Simulation summary

compound, system, theory, remark, energy with respect to the initial configuration at s = 2.27 Å [meV per 5-atom cell], energy with respect to the initial configuration at s = 2.58 Å [meV per 5-atom cell], energy with respect to the initial configuration at s = 2.89 Å [meV per 5-atom cell], energy with respect to the initial configuration at s = 3.31 Å [meV per 5-atom cell], energy with respect to the initial configuration at s = 3.64 Å [meV per 5-atom cell], energy with respect to the initial configuration at s = 3.96 Å [meV per 5-atom cell]
α-In2Se3-type monolayer of Ga2SSe2 (S-Ga-Se-Ga-Se from the bottom), "the polar form is the one with its fourfold metal below, uniform polarization reversal at fixed lattice, starting with the fourfold metal below and sixfold above, s is the path length over all atoms", r2SCAN+rVV10, not checked against measurements, 72.9, 85.3, 88.3, 79.0, 58.7, 39.3